First-principles data

crystal & space group & case & functional & remark & result & lab value \\
\hline
rhombohedral ordered Hf0.6Zr0.4N & R-3m & neutral point defect V_N (next to 6 Zr), 30-atom simulation cell, with respect to the elemental phases & SevenNet-0 (machine-learned potential) & - & E_f 2.97 eV & - \\
delafossite copper indium oxide & R-3m & point defect Co_In, sublattice concentration 1/7 & DFT (PBE) & - & lattice parameter a 3.316 Å; length of lattice vector c 17.42 Å; average distance from the dopant site to its 6 nearest neighbors 2.093 Å; per-atom volume change ΔV/V0 -2.825 % & - \\
α-tin monoxide & P4/nmm & free-standing 2D crystal, 1L & r2SCAN+rVV10 & - & electron affinity (EA) 2.39 eV & SnO (P4/nmm): electron affinity = 3.8 eV (printed film about 4 nm thick, UPS) \\
monoclinic NbO5Ta & P2_1/m & (010) facet, d_slab = 7.7 Å & PET-OMAD-S (machine-learned potential) & - & surface formation energy 0.69 J m-2 & - \\
tetragonal CuLaOSb & P4/nmm & - & DFT (PBE) & - & heat of formation -1.69 eV/atom & - \\
rhombohedral ordered Ga0.5Al0.5P0.5Sb0.5 & R3m & (11-20) facet, d_slab = 8.3 Å & DFT (PBE) & - & electron affinity (EA) 4.02 eV & - \\
fluorite-type AuIn2 & - & (110) facet, d_slab = 11.5 Å & DFT (PBEsol) & - & mean nearest-neighbour distance 2.812 Å; extent of the slab's atomic coordinates along the surface normal 9.532 Å; smallest interatomic separation 2.774 Å & - \\
breithauptite (SbNi) & P63/mmc & - & DFT (PBEsol) & - & calculated band-gap energy 0.00 eV & - \\
hexagonal Rh3W & P6_3/mmc & (0001) facet, d_slab = 8.7 Å & DFT (PBEsol) & - & calculated band-gap energy 0.00 eV & - \\
rhombohedral ordered In0.5Ga0.5As0.75Sb0.25 & R3m & point defect Fe_Ga (site 2 of 2), sublattice concentration 1/8 & DFT (r2SCAN) & doubtful: the moment doesn't fit the electron count, so bands are partly filled on this k-mesh & net magnetic moment of the simulation cell (spin only) 4.18 μB; maximum spin magnetic moment on a single atom 3.401 μB & - \\
Hg6SeTe5 & Cm & (010) surface, 13.7 Å film & DFT (PBEsol) & - & electron affinity (EA) 4.62 eV & - \\
SbNbS4 & P-6m2 & Sn substituting for Nb, 1 in 4 & PBE+D3(BJ) & - & density of states within about 0.4 eV of the Fermi energy 0.524 states/eV per atom & - \\
cubic ordered In0.5Ga0.5 & Pm-3m & (110) facet, d_slab = 12.5 Å & DFT-LDA & doubtful: it includes the strain energy of another functional's geometry & surface formation energy 0.56 J m-2 & - \\
monoclinic In6SSe2Te3 & Cm & free-standing 2D crystal, 1L & PET-OMat-S+D3(BJ) (machine-learned potential) & - & cleavage energy Ecl 0.30 J m-2 & - \\
orthorhombic Hg2STe2Zn & Imm2 & (010) facet, d_slab = 8.8 Å & DFT (PBEsol) & - & surface formation energy 0.21 J m-2 & - \\
monoclinic Ge5Pb & P2_1 & - & DFT (PBEsol) & - & mean separation ⟨d⟩ between lead and its 4 closest neighbors 2.818 Å & - \\